Nb3Fe8Ir (R3m) / r2SCAN meta-GGA / volume per atom: 13.3 Å3/atom
CoPtN (R-3m) / r2SCAN meta-GGA / volume per atom: 10.7 Å3/atom
Ca2CoSn2 (C2/m) / r2SCAN meta-GGA / volume per atom: 25.4 Å3/atom
C16H12Br2N2 (Cc) / r²SCAN+rVV10 / volume per atom: 10.8 Å3/atom
SrMg2Ga6 (Immm) / r2SCAN meta-GGA / volume per atom: 20.9 Å3/atom
La3RuC3 (Cmcm) / r2SCAN meta-GGA / volume per atom: 19.3 Å3/atom
Cs2Rb3F6 (C2/m) / r2SCAN meta-GGA / volume per atom: 26.4 Å3/atom
mückeite (BiCuNiS3) / r2SCAN meta-GGA / volume per atom: 19.1 Å3/atom
PbSe6Br2 (C2/m) / r²SCAN+rVV10 / volume per atom: 30.5 Å3/atom
Fe2OBr2 (Fddd) / r²SCAN+U / volume per atom: 18.8 Å3/atom
SrPdAuSn2 (I-4m2) / r2SCAN meta-GGA / volume per atom: 24.6 Å3/atom
Al2B12H12 (Fm-3) / r2SCAN meta-GGA / volume per atom: 11.0 Å3/atom
LiCu2O2 (Pnma) / r²SCAN+U / volume per atom: 10.0 Å3/atom
PtCu12Au3 (P4/mmm) / r2SCAN meta-GGA / volume per atom: 12.9 Å3/atom
SrMnAuP (P4/nmm) / r2SCAN meta-GGA / volume per atom: 21.7 Å3/atom
SrPdCr2O8 (P-3) / r2SCAN meta-GGA / volume per atom: 14.5 Å3/atom
PrRu2B2 (Fddd) / r2SCAN meta-GGA / volume per atom: 14.9 Å3/atom
Ca2Cu3O4Br2 (I4/mmm) / r2SCAN meta-GGA / volume per atom: 16.8 Å3/atom
BaBS3 (P1) / r²SCAN+rVV10 / volume per atom: 25.0 Å3/atom
CaTiIrO6 (P-31c) / r2SCAN meta-GGA / volume per atom: 12.6 Å3/atom
Sr2GeP2 (P2_1/c) / r²SCAN+rVV10 / volume per atom: 25.7 Å3/atom
Cu6I5Cl (P3m1) / r²SCAN+rVV10 / volume per atom: 25.0 Å3/atom
Ba8RhCuAu2 (P2/m) / r2SCAN meta-GGA / volume per atom: 46.6 Å3/atom
YMg2Ni9 (R-3m) / r2SCAN meta-GGA / volume per atom: 13.0 Å3/atom